r2SCAN+rVV10 gives tetragonal Hg<sub>5</sub>Te<sub>4</sub>Se (space group I-4) an energy of formation of -0.17 eV per atom.

DFT-PBEsol predicts that orthorhombic Zr<sub>3</sub>CBi (space group Cmcm) has an energy of formation of -0.70 eV per atom.

r2SCAN+rVV10 gives RbMgAlF6 (space group Imma) an energy of formation of -3.77 eV per atom.

DFT-r2SCAN gives B2 CdO an energy of formation of -0.83 eV per atom. Experimentally, CdO (Fm-3m) has a formation enthalpy of -261.1 kJ/mol, or -1.353 eV/atom.

DFT-PBEsol gives monoclinic TiSnSi (space group C2/c) an energy of formation of -0.31 eV per atom.

r2SCAN+rVV10 predicts that hexagonal CsMo<sub>3</sub>S<sub>3</sub> (space group P6<sub>3</sub>/m) has an energy of formation of -0.97 eV per atom.

r2SCAN+rVV10 gives monoclinic Mg<sub>2</sub>ZnS<sub>3</sub> (space group Cc) an energy of formation of -1.41 eV per atom.

r2SCAN+U predicts that monoclinic ScV<sub>2</sub>O<sub>6</sub> (space group P2<sub>1</sub>/c) has an energy of formation of -2.83 eV per atom.